r2SCAN meta-GGA gives cubic Mo<sub>3</sub>Zn<sub>3</sub>N (Fd-3m, No. 227) a shear elastic modulus of 124 GPa, a modulus of elasticity in tension of 316 GPa, a Poisson ratio of 0.27, a calculated density of 9.28 g/cc, a bulk modulus −V(∂P/∂V) of 233 GPa and an elastic anisotropy (universal index) of 0.00.